Computed values

According to hybrid DFT (HSE06), N replacing O, plus added H, near the interface of an amorphous Al$_{2}$O$_{3}$ layer on amorphous InGaZnO$_{4}$ (6.5 Å deep in a-InGaZnO$_{4}$, measured from interface 1) (remark: one site in one model; a metastable level; the glass itself may hold the carrier; the passivant doesn't stay bonded at the defect; includes a wider rearrangement of the stack; an unsure charge correction; this method missed its lab check) has a thermodynamic transition level ε(+4/+3) relative to the valence band maximum of amorphous InGaZnO$_{4}$ of 1.93 eV.
According to TASK, Zn interstitial near the interface of noncrystalline SiO$_{2}$ on noncrystalline InGaZnO$_{4}$ (model 2) (on the a-SiO$_{2}$ side, 0.7 Å from interface 1, bonds to O: 4 at charge +2, 4 at charge 0) (remark: one site in one model; one charge is only metastable; includes a wider rearrangement of the stack; the same calculation in HSE06 missed its lab check) has a thermodynamic transition level ε(+2/+1) relative to the valence band maximum of amorphous InGaZnO$_{4}$ of 2.53 eV.
According to HISS, O interstitial near the amorphous HfO$_{2}$/amorphous InGaZnO$_{4}$ interface (depth 3.8 Å in amorphous HfO$_{2}$ measured from interface 1, 3 Hf bonds in the +2 charge state, 1 Ga + 2 Hf + 1 In bonds in the -2 charge state) (remark: one site in one model; a metastable level in HSE06; the defect moves or rebonds away from this site; its depth differs with its charge; the same calculation in HSE06 missed its lab check) has a thermodynamic transition level ε(-1/-2) relative to the valence band maximum of amorphous InGaZnO$_{4}$ of 1.54 eV.